Compound & Symmetry & System & Theory & Remark & Result \\
\hline
Ga1 In1 Se2 & No. 156 & applied [11-20]–[0001] shear of +1.5% & r2SCAN+rVV10 & - & strain energy 0.182 meV atom⁻¹; σ_shear 0.145 GPa \\
Al3 Au1 Fe1 Mn1 & No. 139 & - & hybrid DFT (HSE06) & doubtful: it relaxed to a cell whose proportions differ from the given one's by over 8% & average DOS within approximately ±0.4 eV of the Fermi level 0.211 states/eV per atom; spin polarization around the Fermi energy -23.93 %; largest local magnetic moment (spin contribution) 3.790 μB \\
Ge2 S1 Sb1 Sc1 Se4 & No. 8 & - & RPA@r2SCAN & - & ΔHf -0.64 eV per atom \\
Hg1 Se8 Zn7 & No. 156 & - & PET-MAD-S 1.6 (machine-learned potential) & - & Hill shear modulus 26.54 GPa; isotropic Young's modulus in the Voigt–Reuss–Hill (VRH) scheme 69.10 GPa; elastic stiffness coefficient c11 93.99 GPa; elastic stiffness coefficient c12 42.34 GPa; elastic stiffness coefficient c13 34.92 GPa; elastic stiffness coefficient c33 111.7 GPa \\
Pt2AuZn3 & P4/mmm & at 3 GPa & MACE-MPA-0 (machine-learned potential) & - & cell volume per atom 14.8 A^3/atom \\
Al2 Ba1 O6 Zr1 & No. 164 & - & DFT (PBEsol) & - & directionally averaged hole effective mass (harmonic mean) 1.360 m₀; Hill shear modulus 52.15 GPa; isotropic Young's modulus in the Voigt–Reuss–Hill (VRH) scheme 140.1 GPa; elastic stiffness coefficient c11 171.8 GPa; elastic stiffness coefficient c12 105.5 GPa \\
Ag2CdSiSe2Te2 & Fmm2 & - & OFR2 & - & calculated lowest direct bandgap 0.319 eV \\
Mg7Zn & Fm-3m & - & PBEsol+D3 & - & cell volume per atom 20.6 A^3/atom \\